First-principles data

r2SCAN predicts that WFe3 (P4/mmm) has a crystal density of 11.60 g cm⁻³, an average nearest-neighbor distance of 2.511 Å, an a of 2.915 Å, a c of 5.920 Å and an average distance from the Fe site to its 12 nearest neighbors of 2.644 Å.
r2SCAN predicts that ZrNbCr2Ge2 (P4mm) has a crystal density of 7.705 g cm⁻³, an average nearest-neighbor distance of 2.569 Å, an a of 3.663 Å, a c of 6.961 Å and an average distance from the Cr site to its 8 nearest neighbors of 2.548 Å.
PBEsol gives Mn2Fe5Co3 (P2/m) (remark: doubtful) a crystal density of 9.126 g cm⁻³, an average nearest-neighbor distance of 2.412 Å, an a of 4.239 Å, a lattice parameter b of 2.437 Å, a c of 10.08 Å and an angle β between the conventional lattice vectors a and c of 98.40 °.
r2SCAN predicts that TaNb2SiC4 (P3m1) (P3m1 order with 10% unlike pairs) has a crystal density of 6.959 g cm⁻³, an average nearest-neighbor distance of 2.014 Å, an a of 3.296 Å and a c of 22.47 Å.
PBEsol gives Cr3Fe5 (Cmmm) (remark: doubtful) a crystal density of 8.621 g cm⁻³, an average nearest-neighbor distance of 2.440 Å, an a of 6.946 Å, a lattice parameter b of 6.958 Å, a c of 3.469 Å and an average distance from the Fe site to its 12 nearest neighbors of 2.454 Å.
r2SCAN predicts that Cu4AgGa (Cmmm) has a crystal density of 9.206 g cm⁻³, an average nearest-neighbor distance of 2.516 Å, an a of 4.265 Å, a lattice parameter b of 8.661 Å, a c of 4.216 Å and an average distance from the Cu site to its 14 nearest neighbors of 2.730 Å.
r2SCAN gives RuIrAg3Al5 (Cm) a crystal density of 7.460 g cm⁻³, an average nearest-neighbor distance of 2.569 Å, an a of 12.77 Å, a lattice parameter b of 4.189 Å, a c of 7.420 Å and an angle β between the conventional lattice vectors a and c of 122.5 °.
r2SCAN predicts that Sc4BiS3 (I4/mmm) has a crystal density of 4.943 g cm⁻³, an average nearest-neighbor distance of 2.639 Å, an a of 5.483 Å, a c of 10.84 Å and an average distance from the Bi site to its 6 nearest neighbors of 2.798 Å.
PBEsol predicts that IrPtAg2Al4 (P4mm) has a crystal density of 9.866 g cm⁻³, an average nearest-neighbor distance of 2.679 Å, an a of 2.903 Å, a c of 14.20 Å and an average distance from the Ir site to its 8 nearest neighbors of 2.591 Å.
rev-vdW-DF2 predicts that Na2InNiF8 (P2/m) has a crystal density of 3.844 g cm⁻³, an average nearest-neighbor distance of 1.979 Å, an a of 4.980 Å, a lattice parameter b of 6.467 Å, a c of 4.986 Å and an angle β between the conventional lattice vectors a and c of 91.89 °.
HSE06 predicts that PbSiOSe2 (P212121) has a crystal density of 5.367 g cm⁻³, an average nearest-neighbor distance of 2.171 Å, an a of 4.827 Å, a lattice parameter b of 8.417 Å, a c of 12.46 Å and a first-shell ⟨d⟩ at the Pb site of 3.091 Å.
Measurements on CdTiO3 (orthorhombic, Pnma) find a density of 6.5 g/cm³ (298 K). r2SCAN gives CdTiO3 (Pmc21) a crystal density of 6.242 g cm⁻³, an average nearest-neighbor distance of 1.996 Å, an a of 7.638 Å, a lattice parameter b of 5.328 Å, a c of 5.446 Å and a minimum pair distance r_min around Cd sites of 2.246 Å.
r2SCAN gives In2BAl2N5 (I-4m2) a crystal density of 5.372 g cm⁻³, an average nearest-neighbor distance of 1.912 Å, an a of 3.124 Å, a c of 23.09 Å and an average distance from the B site to its 4 nearest neighbors of 1.759 Å.
PBEsol gives Ti3NbN2 (Imma) a crystal density of 5.920 g cm⁻³, an average nearest-neighbor distance of 2.064 Å, an a of 6.055 Å, a lattice parameter b of 6.939 Å, a c of 7.064 Å and an average distance from the Nb site to its 3 nearest neighbors of 2.110 Å.
PBEsol gives TiFe4Ir (F-43m) (uniaxial [001] strain of -1.2%) a crystal density of 10.85 g cm⁻³, an average nearest-neighbor distance of 2.441 Å, a minimum first-shell coordination distance d_min of Ir of 2.705 Å, a maximum distance from Ir to its first-shell neighbors of 2.845 Å and a strain averaged over the two transverse directions of 0.403 %.
HSE06+D3 gives C10H15N3S8 (P1) a crystal density of 1.542 g cm⁻³, an average nearest-neighbor distance of 1.244 Å, an a of 6.031 Å, a lattice parameter b of 8.695 Å, a c of 9.574 Å and a first-shell ⟨d⟩ at the S site of 1.548 Å.